DFT results

K<sub>3</sub>NaHg<sub>2</sub>F<sub>9</sub> (space group P-3m1, trigonal)
functional: DFT-r2SCAN
plasma frequency ω<sub>p</sub>: 0.74 eV
r.m.s. Fermi speed: 1.57 ×10⁵ m/s
bulk resistivity × electron mean free path: 149 ×10⁻¹⁶ Ω m²
lowest Drude plasma frequency: 0.45 eV
maximum Drude plasma frequency: 0.85 eV
product of bulk resistivity and mean free path (ρ<sub>0λ</sub>) along the optimal axis: 118 ×10⁻¹⁶ Ω m²

VNi12Ga3 (space group P4/mmm)
functional: DFT-r2SCAN
plasma frequency ω<sub>p</sub>: 2.20 eV
r.m.s. Fermi speed: 1.97 ×10⁵ m/s
bulk resistivity × electron mean free path: 23.8 ×10⁻¹⁶ Ω m²
lowest Drude plasma frequency: 1.71 eV
maximum Drude plasma frequency: 2.41 eV
product of bulk resistivity and mean free path (ρ<sub>0λ</sub>) along the optimal axis: 20.1 ×10⁻¹⁶ Ω m²

Ba2Mg15Zn2 (space group R-3m)
functional: DFT-r2SCAN
plasma frequency ω<sub>p</sub>: 3.21 eV
r.m.s. Fermi speed: 4.46 ×10⁵ m/s
bulk resistivity × electron mean free path: 23.1 ×10⁻¹⁶ Ω m²
lowest Drude plasma frequency: 2.97 eV
maximum Drude plasma frequency: 3.65 eV
product of bulk resistivity and mean free path (ρ<sub>0λ</sub>) along the optimal axis: 18.1 ×10⁻¹⁶ Ω m²

Pd<sub>3</sub>Au<sub>4</sub>Zn (space group C2/m, monoclinic)
functional: DFT-r2SCAN
plasma frequency ω<sub>p</sub>: 5.49 eV
r.m.s. Fermi speed: 7.24 ×10⁵ m/s
bulk resistivity × electron mean free path: 12.7 ×10⁻¹⁶ Ω m²
lowest Drude plasma frequency: 4.65 eV
maximum Drude plasma frequency: 5.92 eV
product of bulk resistivity and mean free path (ρ<sub>0λ</sub>) along the optimal axis: 10.7 ×10⁻¹⁶ Ω m²

FeCo5 (space group C2/m)
functional: DFT-r2SCAN
plasma frequency ω<sub>p</sub>: 6.99 eV
r.m.s. Fermi speed: 5.46 ×10⁵ m/s
bulk resistivity × electron mean free path: 7.18 ×10⁻¹⁶ Ω m²
lowest Drude plasma frequency: 6.77 eV
maximum Drude plasma frequency: 7.13 eV
product of bulk resistivity and mean free path (ρ<sub>0λ</sub>) along the optimal axis: 6.72 ×10⁻¹⁶ Ω m²

Ca<sub>2</sub>LaAg<sub>2</sub>Al<sub>7</sub> (space group R-3m, rhombohedral)
functional: DFT-r2SCAN
plasma frequency ω<sub>p</sub>: 3.95 eV
r.m.s. Fermi speed: 5.47 ×10⁵ m/s
bulk resistivity × electron mean free path: 19.0 ×10⁻¹⁶ Ω m²
lowest Drude plasma frequency: 2.89 eV
maximum Drude plasma frequency: 4.38 eV
product of bulk resistivity and mean free path (ρ<sub>0λ</sub>) along the optimal axis: 15.5 ×10⁻¹⁶ Ω m²

RuAuSb<sub>6</sub> (space group C2/m, monoclinic)
functional: r2SCAN+rVV10
plasma frequency ω<sub>p</sub>: 2.20 eV
r.m.s. Fermi speed: 3.27 ×10⁵ m/s
bulk resistivity × electron mean free path: 36.2 ×10⁻¹⁶ Ω m²
lowest Drude plasma frequency: 1.87 eV
maximum Drude plasma frequency: 2.40 eV
product of bulk resistivity and mean free path (ρ<sub>0λ</sub>) along the optimal axis: 31.3 ×10⁻¹⁶ Ω m²

Sc<sub>2</sub>AgZn (space group Fm-3m, cubic)
functional: DFT-r2SCAN
plasma frequency ω<sub>p</sub>: 5.09 eV
r.m.s. Fermi speed: 5.32 ×10⁵ m/s
bulk resistivity × electron mean free path: 10.5 ×10⁻¹⁶ Ω m²

ScMgIr (space group P-62m, hexagonal)
functional: DFT-r2SCAN
plasma frequency ω<sub>p</sub>: 3.43 eV
r.m.s. Fermi speed: 4.38 ×10⁵ m/s
bulk resistivity × electron mean free path: 19.3 ×10⁻¹⁶ Ω m²
lowest Drude plasma frequency: 3.35 eV
maximum Drude plasma frequency: 3.58 eV
product of bulk resistivity and mean free path (ρ<sub>0λ</sub>) along the optimal axis: 18.6 ×10⁻¹⁶ Ω m²

Fe<sub>3</sub>PdP<sub>4</sub> (space group Pm, monoclinic)
functional: DFT-r2SCAN
plasma frequency ω<sub>p</sub>: 2.59 eV
r.m.s. Fermi speed: 4.32 ×10⁵ m/s
bulk resistivity × electron mean free path: 32.6 ×10⁻¹⁶ Ω m²
lowest Drude plasma frequency: 1.93 eV
maximum Drude plasma frequency: 3.05 eV
product of bulk resistivity and mean free path (ρ<sub>0λ</sub>) along the optimal axis: 21.7 ×10⁻¹⁶ Ω m²

VNi<sub>15</sub>Si<sub>4</sub> (space group P4/mmm, tetragonal)
functional: DFT-r2SCAN
plasma frequency ω<sub>p</sub>: 1.86 eV
r.m.s. Fermi speed: 2.42 ×10⁵ m/s
bulk resistivity × electron mean free path: 37.2 ×10⁻¹⁶ Ω m²
lowest Drude plasma frequency: 1.30 eV
maximum Drude plasma frequency: 2.08 eV
product of bulk resistivity and mean free path (ρ<sub>0λ</sub>) along the optimal axis: 29.0 ×10⁻¹⁶ Ω m²

Ca2PtInO6 (space group P21/c)
functional: DFT-r2SCAN
plasma frequency ω<sub>p</sub>: 1.13 eV
r.m.s. Fermi speed: 1.19 ×10⁵ m/s
bulk resistivity × electron mean free path: 48.6 ×10⁻¹⁶ Ω m²
lowest Drude plasma frequency: 1.06 eV
maximum Drude plasma frequency: 1.21 eV
product of bulk resistivity and mean free path (ρ<sub>0λ</sub>) along the optimal axis: 42.7 ×10⁻¹⁶ Ω m²

ScTa4C5 (space group R-3m)
functional: DFT-r2SCAN
plasma frequency ω<sub>p</sub>: 5.34 eV
r.m.s. Fermi speed: 6.99 ×10⁵ m/s
bulk resistivity × electron mean free path: 12.8 ×10⁻¹⁶ Ω m²
lowest Drude plasma frequency: 5.06 eV
maximum Drude plasma frequency: 5.48 eV
product of bulk resistivity and mean free path (ρ<sub>0λ</sub>) along the optimal axis: 12.0 ×10⁻¹⁶ Ω m²

Pd<sub>2</sub>Zn<sub>5</sub> (space group P4/mbm, tetragonal)
functional: DFT-r2SCAN
plasma frequency ω<sub>p</sub>: 7.14 eV
r.m.s. Fermi speed: 9.14 ×10⁵ m/s
bulk resistivity × electron mean free path: 9.73 ×10⁻¹⁶ Ω m²
lowest Drude plasma frequency: 5.74 eV
maximum Drude plasma frequency: 7.74 eV
product of bulk resistivity and mean free path (ρ<sub>0λ</sub>) along the optimal axis: 8.48 ×10⁻¹⁶ Ω m²

Rh3Ge2 (space group Cmcm)
functional: DFT-r2SCAN
plasma frequency ω<sub>p</sub>: 3.31 eV
r.m.s. Fermi speed: 3.29 ×10⁵ m/s
bulk resistivity × electron mean free path: 16.7 ×10⁻¹⁶ Ω m²
lowest Drude plasma frequency: 2.35 eV
maximum Drude plasma frequency: 4.46 eV
product of bulk resistivity and mean free path (ρ<sub>0λ</sub>) along the optimal axis: 9.85 ×10⁻¹⁶ Ω m²

Sc<sub>5</sub>BiSb<sub>4</sub> (space group Immm, orthorhombic)
functional: r2SCAN+rVV10
plasma frequency ω<sub>p</sub>: 2.68 eV
r.m.s. Fermi speed: 6.90 ×10⁵ m/s
bulk resistivity × electron mean free path: 48.1 ×10⁻¹⁶ Ω m²
lowest Drude plasma frequency: 2.67 eV
maximum Drude plasma frequency: 2.70 eV
product of bulk resistivity and mean free path (ρ<sub>0λ</sub>) along the optimal axis: 47.6 ×10⁻¹⁶ Ω m²